- rhombohedral C1 N1 Nb1 Ti1 (R3m), V_{Nb}× defect, 28-atom cell, from the pure elements: PBEsol (remark: doubtful: it includes the strain energy of another functional's geometry) defect formation energy 3.95 eV
- Cu4OS (P-43m), (110) surface, 6.4 Å film: PBE+U+D3(BJ) (remark: doubtful: it includes the strain energy of another functional's geometry) surface energy 0.92 J/m2
- trigonal Cu1 I1 (P3m1), Te_{I} defect (site 3 of 6), 1 in 18: PBE+D3(BJ) computed widest gap near the Fermi level 1.411 eV, computed gap between filled and empty levels 0.000 eV; vs measured: undoped Cu1 I1 (F-43m): band gap 3.1 eV (approximate value)
- monoclinic Ge1 S1 Sn1 Te1(010) (Cm), 6.3 Å film: WC electron affinity 4.12 eV
- rhombohedral Hf2 N5 Nb1 Zr2 (R3m), O_{N} defect (next to 3 Hf and 3 Nb), 1 in 20: PBEsol (remark: doubtful: it includes the strain energy of another functional's geometry) substitution energy -0.93 eV
- orthorhombic C1 N1 Ti2 (Imm2): PBEsol (remark: doubtful) density of states within about 0.4 eV of the Fermi level 0.615 states/eV per atom
- Fe6Co3PdNi2 (Cmmm), neutral Co vacancy (next to 8 Fe, 3 Ni and 1 Pd), 24-atom cell, from the pure elements: MACE-MPA-0 (machine-learned potential) defect formation energy 1.59 eV
- Ge1 Se2, V_{Ge}× defect in a sheet, 36-atom cell, Ge-rich: PBE defect formation energy 3.16 eV
- orthorhombic Mo1 Ti1(100) (Cmmm), 11.1 Å film: r2SCAN density of states within about 0.2 eV of the Fermi level 1.272 states/eV per atom
- rhombohedral In1 O3 Sc1 (R3c): PBE volume 12.6 Å³/atom
- L12 PtNi3 (Pm-3m): PBE volume 12.2 Å³/atom
- tetragonal Co2 Cu1(110) (I4/mmm), 9.0 Å film: EAM (force field) surface energy 1.90 J/m2